Calculated properties

compound & space group & theory & electronic DOS in a window of about ±0.4 eV centered on the Fermi energy [states/eV per atom] \\
\hline
SrMg4AgZn2 & R-3m, no. 166 & SOGGA & 0.423 \\